Simulation summary

formula & symmetry & system & method & result \\
\hline
Mo$_{2}$CoS$_{4}$ & #12 & +1% biaxial strain in the (001) plane & DFT-PBEsol & calculated energy band gap 0.00 eV \\
Sc2InGaO6 & P-3m1 & +0.75% uniaxial strain along [0001] & SevenNet-l3i5 (machine-learned potential) & strain-induced change in total energy 0.474 meV per atom; uniaxial normal stress (compression negative) 1.602 GPa \\